Cd4Hg4S5Te3 (Pm) / HSE06 / computed E_LUMO − E_HOMO: 0.086 eV
AgZrMg, (110) surface slab, about 12 Å thick (on the ordered crystal's own axes), with Zn for the outermost Ag / HSE06 / density of states within about 0.2 eV of the Fermi energy: 0.468 states/eV per atom
(11-20) Zn3S2Se surface (P3m1), 3.9 Å film / TPSS / computed lowest direct band-gap energy E_dir: 2.967 eV
(100) MnTlLi2Br6 surface (P-1), 5.2 Å film / LDA / WF: 5.67 eV
titanium monosilicide (TiSi) (Cmmm) / r²SCAN+rVV10 / density of states within about 0.4 eV of the Fermi energy: 0.542 states/eV per atom
Mg2Ni3B (R-3m), Al substituting for Ni, 1 in 12 / r²SCAN / density of states within about 0.4 eV of the Fermi energy: 0.393 states/eV per atom
Ga7P2As3Sb2 (P1), Be incorporated on the Ga sublattice (site 7 of 7), 1 in 14 / vdW-DF3-opt2 (remark: doubtful: it includes the strain energy of another functional's geometry) / substitutional energy: 0.32 eV
Zn2Na2RbCsS4 (C2) / PET-OMAD-S (machine-learned potential) / formation energy: -1.04 eV per atom